DFT results

Q: What does PBEsol on rescaled r2SCAN geometries give for hafnium disilicide (Cmcm)?
A: The bulk density of states at the Fermi level is 0.227 states/(eV atom).